DFT results

Calculations on the gas-phase abstraction Al(CH3CH(CH3)O)(CH3)2 + F → Al(CH3C(CH3)O)(CH3)2 + HF with transition-state theory with Eckart tunneling on PBE0-D3(BJ)//ωB97X-D3(BJ) (remark: in ωB97M-V at 300 °C it's limited by collisions, so only an upper bound; overstated, as the saddle lies below the reactants; the pair may be trapped as a complex) yield a log10 of the rate constant in cm³ molecule⁻¹ s⁻¹ (100 °C, high-pressure limit) of -9.3, a log10 of the rate constant in cm³ molecule⁻¹ s⁻¹ (200 °C, high-pressure limit) of -9.2, a log10 of the rate constant in cm³ molecule⁻¹ s⁻¹ (300 °C, high-pressure limit) of -9.2 and a log10 of the rate constant in cm³ molecule⁻¹ s⁻¹ (400 °C, high-pressure limit) of -9.1.

With transition-state theory with Eckart tunneling on r2SCAN-D4//ωB97X-D3(BJ), we obtain for the gas-phase protolysis RuCp2 + CH3C(O)OH → Ru(CH3C(O)O)Cp + CpH (remark: the same calculation in ωB97M-V missed its lab check on rates) a log10 of the rate constant in cm³ molecule⁻¹ s⁻¹ (100 °C, high-pressure limit) of -38.9, a log10 of the rate constant in cm³ molecule⁻¹ s⁻¹ (200 °C, high-pressure limit) of -33.6, a log10 of the rate constant in cm³ molecule⁻¹ s⁻¹ (300 °C, high-pressure limit) of -30.2 and a log10 of the rate constant in cm³ molecule⁻¹ s⁻¹ (400 °C, high-pressure limit) of -27.7.

Calculations on the gas-phase formation of ReF5I and HF from ReF6 and HI by protonolysis with transition-state theory with Eckart tunneling on r2SCAN-D4//ωB97X-D3(BJ) (remark: the same calculation in ωB97M-V missed its lab check on rates; strong spin-orbit coupling is left out) yield a log10 of the rate constant in cm³ molecule⁻¹ s⁻¹ (100 °C, high-pressure limit) of -27.2, a log10 of the rate constant in cm³ molecule⁻¹ s⁻¹ (200 °C, high-pressure limit) of -24.3, a log10 of the rate constant in cm³ molecule⁻¹ s⁻¹ (300 °C, high-pressure limit) of -22.3 and a log10 of the rate constant in cm³ molecule⁻¹ s⁻¹ (400 °C, high-pressure limit) of -20.9.

With transition-state theory with Eckart tunneling on ωB97M-V//ωB97X-D3(BJ), we obtain for the gas-phase protolysis SiH(N(CH3)2)(OCH3)2 + CH3OH → Si(N(CH3)2)(OCH3)3 + H2 (remark: this method missed its lab check on rates) a log10 of the rate constant in cm³ molecule⁻¹ s⁻¹ (100 °C, high-pressure limit) of -29.9, a log10 of the rate constant in cm³ molecule⁻¹ s⁻¹ (200 °C, high-pressure limit) of -26.9, a log10 of the rate constant in cm³ molecule⁻¹ s⁻¹ (300 °C, high-pressure limit) of -24.9 and a log10 of the rate constant in cm³ molecule⁻¹ s⁻¹ (400 °C, high-pressure limit) of -23.4.